In4P2BiSb (Pm) / r2SCAN / atomic volume: 30.9 Å3/atom
carborundum (Imm2, orthorhombic) / rev-vdW-DF2 / ΔEf: 0.79 eV per atom; vs observed: SiC (β, cubic, F-43m): formation enthalpy -65.3 kJ/mol (298 K)
M-fergusonite lutetium orthoniobate, +4.5% biaxial strain in the (001) plane / r2SCAN / optical absorption threshold at 10 per micron: 4.755 eV / reflectivity at 589 nm: 14.93 % / RI at 589 nm: 2.260 / extinction coefficient k at 589 nm: 0.000 / RI at 193 nm: 2.556 / extinction coefficient k at 193 nm: 0.769
F6 Fe1 Rb1 (R-3, rhombohedral) / PBEsol (remark: doubtful) / average electron effective mass: 5.29 m_e
Co1 Hf5 Ir4 (P4/mmm, tetragonal) / r2SCAN (remark: not the ground state) / ΔEf: -0.90 eV per atom
Fe3 Pd4 Si1 (I4/mmm, tetragonal) / r2SCAN (remark: not the ground state; doubtful: the run may have ended in a false, metastable or unconverged electronic or spin state) / ΔEf: -0.15 eV per atom
ordered LaP0.8Sb0.2 (C2/m, monoclinic) / PET-OMat-S (machine-learned potential) / lowest optical phonon frequency at Γ (imaginary shown as negative): 68.16 1/cm
Cd3 Mn1 S2 Se2 (R-3m, rhombohedral) / N12 / magnetic moment per atom: 0.60 μB per atom
Pb1 S2 Se2 Zn3 (Cmm2, orthorhombic) / HSE06 / calculated VBM–CBM gap: 1.53 eV
Sr4In6O12S (I-43m) / r2SCAN / ΔEf: -2.06 eV per atom
Co2 Ge1 Ni2 Si1 (P4mm, tetragonal) / HSE06 (remark: doubtful; without LO-TO splitting) / highest-frequency Γ mode without LO–TO splitting: 385 1/cm
dilithium cyanamide (I4/mmm, tetragonal), -0.5% biaxial strain in the (001) plane / LDA / average electron effective mass: 0.69 m_e
Mo6 Pt7 (R-3m, rhombohedral), on the lattice of Ta6Pt7 / PBEsol / mean density of states in a window of roughly ±0.4 eV centred on EF: 0.948 states/eV per atom
Ge2 Mo1 Si4 Ta2 (C2, monoclinic) / PET-OMat-S (machine-learned potential) / lowest optical phonon frequency at Γ (imaginary shown as negative): 116.2 1/cm
C9H6FeO8 (P-1, triclinic), at 1.5 GPa / PET-MAD-S 1.6+D3(BJ) (machine-learned potential) / lowest optical phonon frequency at Γ (imaginary shown as negative): 40.24 1/cm
disodium dimolybdate (P-1, triclinic) / PBEsol / calculated VBM–CBM gap: 3.22 eV
Co1 Ni1 Sb4 V2 (P-3m1, trigonal), +1.5% biaxial strain in the (0001) plane / MVS (remark: doubtful: the average over energy may be far from the value at the Fermi level itself, and can even change the other way) / mean density of states in a window of roughly ±0.2 eV centred on EF: 0.791 states/eV per atom
Cd1 Ge1 Rb4 Sn1 Zn1 (Cm, monoclinic) / HSE06 / Ge-site bond length averaged over the 2 nearest neighbours: 2.521 Å
Y3Ni2Ag3 (P-62m), -2% biaxial strain in the (0001) plane / PBEsol / E(ε) − E(0): 6.371 meV/atom / mean biaxial stress (tension positive): -2.385 GPa
Al6 Cu1 Ni3 (P3m1, trigonal), +0.75% shear strain between [1-100] and [0001] / SOGGA / mean density of states in a window of roughly ±0.2 eV centred on EF: 0.236 states/eV per atom / E(ε) − E(0): 0.223 meV/atom / tangential stress: 0.694 GPa
Au2 Ba1 S3 Se1 Si1 (P1, triclinic) / r2SCAN / ΔEf: -0.97 eV per atom
Ga2 In2 P1 Sb3 (P3m1, trigonal), -2.4% biaxial strain in the (0001) plane / HSE06 / E(ε) − E(0): 11.89 meV/atom / mean biaxial stress (tension positive): -2.837 GPa
O2 P2 Se3 Sr2 (C2/m, monoclinic) / B1WC / calculated VBM–CBM gap: 1.26 eV
Au1 Ba2 Co1 N1 (P4/mmm, tetragonal), +1% biaxial strain in the (001) plane, other dimensions held / PBEsol+DMFT / highest long-lived on-site d-electron moment in the paramagnetic (PM) phase: 1.323 Bohr magnetons / maximum short-time (τ = 0) d-shell moment: 1.915 Bohr magnetons / quasiparticle mass renormalization: 3.609
Hf1 Rh6 Sn1 (P4/mmm, tetragonal) / PET-OMat-S (machine-learned potential) (remark: without LO-TO splitting) / highest-frequency Γ mode without LO–TO splitting: 204 1/cm
Cu5 Mo1 (Cmmm, orthorhombic) / PET-OMat-S (machine-learned potential) (remark: without LO-TO splitting) / highest-frequency Γ mode without LO–TO splitting: 251 1/cm
FeIr2Al4 (P42/mmc) / BLYP / mean density of states in a window of roughly ±0.4 eV centred on EF: 0.339 states/eV per atom
Mo13 Nb3 (Amm2, orthorhombic) / PET-OMAD-S (machine-learned potential) / atomic volume: 15.7 Å3/atom
In1 Ni1 Pd1 Si1 Sr1 (Pma2, orthorhombic) / r2SCAN / mean density of states in a window of roughly ±0.4 eV centred on EF: 0.551 states/eV per atom
Pd3 Rh1 (Pmmm, orthorhombic) / HSE06 / DOS spin polarization near EF: -66.94 %
Pd2 Ti1 (I4/mmm, tetragonal) / WC / mean density of states in a window of roughly ±0.2 eV centred on EF: 0.716 states/eV per atom / mean magnitude of the group velocity on the Fermi surface: 3.205 10⁵ m/s
ordered PdSe0.875S0.125 (P1, triclinic), at 1.5 GPa / r2SCAN / cell length a: 6.695 Å / unit-cell parameter b: 6.739 Å / cell length c: 6.893 Å / ρ: 7.669 g/cm³ / mean nearest-neighbour distance: 2.410 Å / min. Pd–1NN distance: 2.334 Å